Ta<sub>5</sub>C<sub>3</sub>Sb<sub>2</sub> in R-3m, no. 166 by WC => D(E) averaged from about 0.2 eV below to about 0.2 eV above E<sub>F</sub> 0.523 states/eV per atom
AsNi<sub>2</sub>GaO<sub>6</sub> in R3, no. 146, at the lattice parameters of SbNi<sub>2</sub>GaO<sub>6</sub> by PBEsol => B<sub>0</sub> 137 GPa
sodium copper nitride (Na<sub>5</sub>CuN<sub>2</sub>) in I4/mmm, no. 139, uniaxial strain ∥ [001]: +1% by LDA => D(E) averaged from about 0.2 eV below to about 0.2 eV above E<sub>F</sub> 0.392 states/eV per atom, strain energy per atom 0.710 meV per atom, σ<sub>uniaxial</sub> (tensile > 0) 1.182 GPa
W-Co-Pt-Ni compound W<sub>2</sub>CoPtNi<sub>2</sub> in P4mm, no. 99 by r2SCAN => C<sub>13</sub> 183.0 GPa, C<sub>33</sub> 337.6 GPa, C<sub>44</sub> 144.7 GPa, maximum atom-resolved spin moment 1.760 μB, Poisson's ratio (Hill) 0.321, longitudinal sound speed in the polycrystalline material 5.033 km s⁻¹